We ran LDA on Au2HgSiSSe3 (#8) (remark: doubtful) and found that its hole mass (harmonic mean over directions) is 0.443 m_e.
When C6H2F4O2 (P21/c) (+3% biaxial strain in the (010) plane) is calculated with r²SCAN+D3(BJ) (remark: doubtful), the hole mass (harmonic mean over directions) is 8.179 m_e.
We ran r2SCAN on Ba5Bi2OSe (P4/mmm) and found that its hole mass (harmonic mean over directions) is 0.235 m_e, its shear modulus (Hill average) is 20.92 GPa, its Young's modulus (Hill average) is 52.31 GPa, its elastic constant C11 is 66.99 GPa and its elastic constant C12 is 19.04 GPa.
We ran PBEsol on MgCdZn4Se6 (#156) and found that its hole mass (harmonic mean over directions) is 0.342 m_e.
When Zn3PbCd6S2Te8 (#1) is calculated with r2SCAN, the hole mass (harmonic mean over directions) is 1.494 m_e.
When CaSn2S3 (#164) is calculated with r2SCAN, the hole mass (harmonic mean over directions) is 0.206 m_e, the shear modulus (Hill average) is 33.96 GPa, the Young's modulus (Hill average) is 85.63 GPa, the elastic constant C11 is 100.5 GPa and the elastic constant C12 is 32.40 GPa.
We ran r2SCAN on In8AsP3Sb4 (C2) and found that its hole mass (harmonic mean over directions) is 0.062 m_e.
When titanium dichloride (#42) (+1% equibiaxial strain in (010)) is calculated with r²SCAN+D3(BJ), the hole mass (harmonic mean over directions) is 1.291 m_e, the energy relative to the unstrained cell is 2.111 meV/atom and the mean in-plane stress, positive in tension is 1.729 GPa.
We ran r2SCAN on NaAg2AlF6 (#225) (pressure: 3 GPa) (remark: doubtful) and found that its hole mass (harmonic mean over directions) is 3.010 m_e.
When Ag3AlGa2S6 (#159) (+1.6% [11-20] uniaxial strain) is calculated with PBEsol (remark: doubtful), the hole mass (harmonic mean over directions) is 0.599 m_e.
When ferroelectric LiTaO3 (R3c) is calculated with LDA (remark: doubtful), the hole mass (harmonic mean over directions) is 1.828 m_e.
When GaAl2P3 (#9) (+2% [100] uniaxial strain, lateral dimensions fixed) is calculated with r2SCAN, the hole mass (harmonic mean over directions) is 0.324 m_e, the energy relative to the unstrained cell is 4.211 meV/atom and the uniaxial stress, positive in tension is 3.325 GPa.